{"formula": "clean copper (110) surface", "case": "ordered monolayer of the thiol C6H6S (R-SH → RS* + ½ H2, R = phenyl), 4.46 molecules/nm², 2 per cell", "xc": "optB88-vdW on rev-vdW-DF2 geometries", "remark": "not checked against measurements; without the metal adatoms that real thiolates bind; a thicker slab binds a little more weakly", "grafting energy per molecule from the vapour onto the ungrafted surface (favourable when negative) [eV]": -1.83}
{"formula": "unmodified TiN (100) surface", "case": "ordered monolayer of the thiol C11H22S (R-SH → RS* + ½ H2, R = undec-10-enyl), 3.74 molecules/nm², 1 per cell", "xc": "optB88-vdW on rev-vdW-DF2 geometries", "remark": "not checked against measurements", "grafting energy per molecule from the vapour onto the ungrafted surface (favourable when negative) [eV]": -2.38}
{"formula": "bare wurtzite ZnO(101̄0)", "case": "ordered monolayer of the carboxylic acid C12H25NO2 (R-COOH → RCOO* + H*, R = 11-aminoundecyl, H* on a surface anion), 3.98 molecules/nm², 2 per cell", "xc": "rev-vdW-DF2", "remark": "not checked against measurements", "grafting energy per molecule from the vapour onto the ungrafted surface (favourable when negative) [eV]": -2.93, "SAM formation energy per area vs the unfunctionalized surface and gas-phase precursor (favorable when negative) [eV/nm²]": -11.7}
{"formula": "clean iridium (111) surface", "case": "ordered monolayer of the amine C10H6F17N (R-NH2 → RNH2*, R = 1H,1H,2H,2H-perfluorodecyl), 2.62 molecules/nm², 1 per cell", "xc": "BEEF-vdW on rev-vdW-DF2 geometries", "remark": "not checked against measurements; a thicker slab probably binds a little more strongly", "grafting energy per molecule from the vapour onto the ungrafted surface (favourable when negative) [eV]": -1.68}
{"formula": "bare NiAl(110)", "case": "ordered monolayer of the phosphonic acid C10H6F17O3P (R-PO(OH)2 → RPO3H* + ½ H2, R = 1H,1H,2H,2H-perfluorodecyl), 3.46 molecules per nm², 2 per cell", "xc": "BEEF-vdW on rev-vdW-DF2 geometries", "remark": "not checked against measurements", "grafting energy per molecule from the vapour onto the ungrafted surface (favourable when negative) [eV]": -2.76, "φ (uncoated substrate) [eV]": 4.91}
{"formula": "clean molybdenum (110) surface", "case": "ordered monolayer of the phosphonic acid C11H26NO3P (R-PO(OH)2 → RPO3H* + ½ H2, R = 11-aminoundecyl), 3.58 molecules/nm², 1 per cell", "xc": "optB88-vdW on rev-vdW-DF2 geometries", "remark": "not checked against measurements", "grafting energy per molecule from the vapour onto the ungrafted surface (favourable when negative) [eV]": -4.12}
{"formula": "unmodified AlN (101̄0) surface", "case": "ordered monolayer of the alcohol C10H5F17O (R-OH → RO* + H*, R = 1H,1H,2H,2H-perfluorodecyl, H* on a surface anion), 2.16 molecules/nm², 1 per cell", "xc": "rev-vdW-DF2", "remark": "not checked against measurements", "grafting energy per molecule from the vapour onto the ungrafted surface (favourable when negative) [eV]": -3.94, "SAM formation energy per area vs the unfunctionalized surface and gas-phase precursor (favorable when negative) [eV/nm²]": -8.5}
{"formula": "clean cobalt (0001) surface", "case": "ordered monolayer of the phosphonic acid C7H9O3P (R-PO(OH)2 → RPO3H* + ½ H2, R = benzyl), 4.76 molecules/nm², 2 per cell", "xc": "optB88-vdW on rev-vdW-DF2 geometries", "remark": "not checked against measurements", "grafting energy per molecule from the vapour onto the ungrafted surface (favourable when negative) [eV]": -2.45}
{"formula": "bare β-Mo2N(001)", "case": "ordered monolayer of the carboxylic acid C19H38O2 (R-COOH → RCOO* + ½ H2, R = octadecyl), 3.69 molecules per nm², 2 per cell", "xc": "r2SCAN+rVV10 on rev-vdW-DF2 geometries", "remark": "not checked against measurements; r2SCAN+rVV10's magnetism here may be an artefact; the uncoated surface has a lower, rebuilt form", "grafting energy per molecule from the vapour onto the ungrafted surface (favourable when negative) [eV]": -3.96}
{"formula": "4H-polytype SiC(0001) with every topmost Si atom bearing one OH", "case": "ordered monolayer of the aminosilane C11H19NSi (O-H* + R-SiMe2(NMe2) → O-SiMe2R* + HNMe2, R = benzyl), 2.04 molecules/nm², 1 per cell", "xc": "optB88-vdW on rev-vdW-DF2 geometries", "remark": "not checked against measurements; on the hexagonally stacked one of this polytype's two terraces", "grafting energy per molecule from the vapour onto the ungrafted surface (favourable when negative) [eV]": -0.79}
{"formula": "bare CoSi2(111), ending in a Si-Co-Si trilayer", "case": "ordered monolayer of the carboxylic acid C9H18O2 (R-COOH → RCOO* + ½ H2, R = octyl), 4.1 molecules/nm², 2 per cell", "xc": "optB88-vdW on rev-vdW-DF2 geometries", "remark": "not checked against measurements", "grafting energy per molecule from the vapour onto the ungrafted surface (favourable when negative) [eV]": -2.10}
{"formula": "clean platinum (111) surface", "case": "ordered monolayer of the phosphonic acid C18H39O3P (R-PO(OH)2 → RPO3H* + ½ H2, R = octadecyl), 5 molecules/nm², 1 per cell", "xc": "BEEF-vdW on rev-vdW-DF2 geometries", "remark": "not checked against measurements; includes a rearrangement of the surface", "grafting energy per molecule from the vapour onto the ungrafted surface (favourable when negative) [eV]": -1.16}
{"formula": "H-terminated diamond(111), with one H on each top C atom", "case": "ordered monolayer of the alkene C20H40 (C-H* + R-CH=CH2 → C-CH2CH2R*, R = octadecyl), 5.21 molecules/nm², 2 per cell", "xc": "BEEF-vdW on rev-vdW-DF2 geometries", "remark": "not checked against measurements", "grafting energy per molecule from the vapour onto the ungrafted surface (favourable when negative) [eV]": -1.11}
{"formula": "bare Ta(110)", "case": "ordered monolayer of the carboxylic acid C12H24O2 (R-COOH → RCOO* + ½ H2, R = undecyl), 4.35 molecules per nm², 1 per cell", "xc": "rev-vdW-DF2", "remark": "not checked against measurements; a carboxylate has bent over, and binds through its carbon too", "grafting energy per molecule from the vapour onto the ungrafted surface (favourable when negative) [eV]": -4.15, "SAM formation energy per area vs the unfunctionalized surface and gas-phase precursor (favorable when negative) [eV/nm²]": -18.0}
{"formula": "unmodified RuAl (110) surface", "case": "ordered monolayer of the phosphonic acid C18H39O3P (R-PO(OH)2 → RPO3H* + ½ H2, R = octadecyl), 3.99 molecules/nm², 1 per cell", "xc": "rev-vdW-DF2", "remark": "not checked against measurements; r2SCAN+rVV10's magnetism here may be an artefact", "grafting energy per molecule from the vapour onto the ungrafted surface (favourable when negative) [eV]": -3.32, "SAM formation energy per area vs the unfunctionalized surface and gas-phase precursor (favorable when negative) [eV/nm²]": -13.2, "φ (uncoated substrate) [eV]": 4.95}
{"formula": "hydrogen-terminated germanium (100) 2×1 surface with one hydrogen atom on every dimer atom", "case": "ordered monolayer of the alkene C13H24 (Ge-H* + R-CH=CH2 → Ge-CH2CH2R*, R = undec-10-enyl), 3.13 molecules/nm², 1 per cell", "xc": "r2SCAN+rVV10 on rev-vdW-DF2 geometries", "remark": "not checked against measurements", "grafting energy per molecule from the vapour onto the ungrafted surface (favourable when negative) [eV]": -2.35}